Simulation summary

Q: What does ωB97M-V/SMD//B3LYP-D4 give for the first transition state in the aqueous cleavage of the Ta-O bond of TaO(OH)2-OTaO(OH)2 (a cluster model of Ta2O5) by H3PO4 (3 further explicit waters, etchant at 1 mol/L, a path on which the metal first binds the new group; at this point: Ta-O forms)?
A: The Ta-O Wiberg bond order (forming bond) is 0.07.

Q: What does ωB97M-V/SMD//B3LYP-D4 give for the third intermediate in the aqueous cleavage of the Ta-O bond of TaO(OH)2-OTaO(OH)2 (a cluster model of Ta2O5) by oxalic acid (3 further explicit waters, etchant at 1 mol/L, a path on which the metal first binds the new group; at this point: with the bond whole and a new group other than water on the metal)?
A: The Ta-O Wiberg bond order (bond to the leaving group) is 0.48, the intrinsic atomic orbital charge on the central Ta is 2.01 e and the intrinsic atomic orbital charge on the leaving O is -0.80 e.